DFT results

Q: What does PBEsol give for the O_{i} defect in zinc-blende cadmium telluride (in the lowest form on its migration path) (remark: a rival form or path lies close; not checked against measurements)?
A: The lowest principal value of the elastic dipole (positive if it expands the crystal) (charge 0) is 2.3 eV, the middle principal value of the elastic dipole (positive if it expands the crystal) (charge 0) is 2.4 eV and the highest principal value of the elastic dipole (positive if it expands the crystal) (charge 0) is 6.1 eV.

Q: What does PBE0-D3(BJ) on r²SCAN+rVV10 geometries give for the reaction Nb-O + NH3 → Nb-NH2 + H-O of one molecule with one Nb-O bond in amorphous Nb2O5 (at one 1.86 Å bond picked for a low product, with the attacked Nb bonded to 5 O, and the leaving O to 2 Nb at an angle of 110° to the bond) (remark: the same calculation in r2SCAN+rVV10 missed its lab check on reaction energies; a learned potential made the glass; other bonds change too; the search is unsure in glasses with a metal; the attacked bond doesn't fully break; counted from a lower form of the glass)?
A: The reaction energy (from the free gas and the empty glass, negative if favourable) is -1.07 eV.

Q: What does HSE06 ΔSCF on r²SCAN+rVV10 geometries give for an O atom (bonded to O) of intact adsorbed O3 on monoclinic HfO2 (-111) surface after fluorination (18.3 × 10¹⁴ F atoms/cm²) (coverage 0.76 per nm²) (remark: not checked against measurements; the surface is metastable, as it has a lower form; less sure, as electrons probably drifted into a level that the hole pulls down)?
A: The core-level O 1s binding-energy shift (relative to O bonded to O in gaseous O3) is -0.79 eV.

Task: estimate the r²SCAN with HSE06 band edges result for the Fe_{Ti} defect in rhombohedral BTO (remark: less sure for a partly filled d or f shell; the host's gap is unsure; this method missed its lab check).
Answer: transition level above valence band (+1/-1) 1.37 eV, transition level below conduction band (+1/-1) 2.59 eV, transition level above valence band (-1/-2) 2.90 eV and transition level below conduction band (-1/-2) 1.06 eV